Relaxed structures from a DFT study of Zr on Hf's site in free-standing monolayer 1T-HfS2

They can include metastable forms and reference structures, such as a clean host or a free molecule. Learned potentials proposed many of the starting structures, and made any amorphous part.

A slab (Hf35S72Zr, charge -1, net moment 1 μB), relaxed in HSE06:
108
Lattice="21.8967 0 0 -10.9484 18.9631 0 0 0 19" pbc="T T F"
S 20.056 1.057 8.049
S 3.654 4.216 8.047
S 1.843 1.061 8.054
S 5.478 1.053 8.055
S 9.126 1.054 8.065
S 12.773 1.053 8.064
S 16.421 1.055 8.068
S -0.001 4.216 8.051
S 7.302 4.215 8.062
S 10.949 4.214 8.062
S 14.597 4.215 8.065
S 18.244 4.215 8.053
S -1.826 7.378 8.056
S 1.827 7.378 8.052
S 5.479 7.378 8.062
S 9.125 7.377 8.066
S 12.772 7.377 8.069
S 16.419 7.377 8.062
S -3.651 10.538 8.066
S 0.001 10.539 8.061
S 3.653 10.539 8.066
S 7.301 10.538 8.069
S 10.949 10.537 8.076
S 14.596 10.538 8.07
S -5.476 13.695 8.072
S -1.825 13.698 8.067
S 1.828 13.698 8.07
S 5.477 13.697 8.07
S 9.127 13.693 8.081
S 12.772 13.694 8.076
S 10.947 16.836 8.056
S -7.3 16.852 8.068
S -3.65 16.855 8.061
S 0.002 16.856 8.069
S 3.652 16.856 8.065
S 7.303 16.855 8.075
Hf 3.641 -0.001 9.495
Hf 7.291 0.002 9.498
Hf 10.948 0 9.501
Hf 18.255 0.001 9.505
Hf -1.821 3.152 9.487
Hf 1.818 3.154 9.483
Hf 5.468 3.154 9.492
Hf 9.119 3.154 9.495
Hf 12.774 3.153 9.498
Hf 16.424 3.154 9.497
Hf -3.647 6.313 9.489
Hf 0.001 6.317 9.485
Hf 3.649 6.312 9.489
Hf 7.295 6.316 9.494
Hf 10.946 6.317 9.5
Hf 14.598 6.317 9.497
Hf -5.474 9.481 9.5
Hf -1.823 9.481 9.494
Hf 1.828 9.479 9.494
Hf 5.474 9.481 9.5
Hf 9.12 9.483 9.505
Hf 12.772 9.482 9.505
Hf -7.301 12.649 9.509
Hf -3.649 12.646 9.503
Hf 0.003 12.646 9.5
Hf 3.654 12.647 9.507
Hf 10.947 12.645 9.514
Hf 7.3 12.651 9.511
Hf -9.127 15.811 9.512
Hf -5.475 15.809 9.504
Hf -1.825 15.81 9.504
Hf 1.829 15.808 9.507
Hf 5.48 15.809 9.51
Hf 9.13 15.808 9.515
Zr -10.946 18.961 9.499
Hf 3.657 18.961 9.504
S 0.001 2.126 10.942
S 3.645 2.108 10.925
S 7.296 2.107 10.937
S 10.947 2.107 10.933
S 14.599 2.108 10.94
S 18.25 2.111 10.931
S -1.824 5.269 10.923
S 1.822 5.27 10.918
S 5.471 5.266 10.931
S 9.121 5.265 10.931
S 12.774 5.265 10.934
S 16.425 5.268 10.928
S -3.647 8.425 10.929
S -0.001 8.425 10.923
S 3.647 8.425 10.931
S 7.296 8.424 10.934
S 10.948 8.425 10.939
S 14.6 8.425 10.934
S -5.471 11.586 10.938
S -1.824 11.586 10.931
S 1.823 11.585 10.934
S 5.47 11.585 10.938
S 9.122 11.585 10.947
S 12.775 11.584 10.943
S -7.296 14.748 10.947
S -3.649 14.747 10.936
S -0.001 14.748 10.939
S 3.647 14.747 10.939
S 10.949 14.747 10.948
S -5.473 17.908 10.933
S -1.825 17.91 10.938
S 1.823 17.909 10.937
S 5.472 17.909 10.947
S 9.107 17.902 10.944
S 7.295 14.747 10.953
S -9.107 17.905 10.952
